{"compound": "vanadium tantalum oxide (VTaO₄)", "space_group": "#65", "system": "-0.5% biaxial strain in the (100) plane", "method": "LDA", "density of states within about 0.2 eV of the Fermi level [states/eV per atom]": 0.587, "spin polarisation near the Fermi level [%]": 89.45, "largest spin moment on one atom [μB]": 1.683}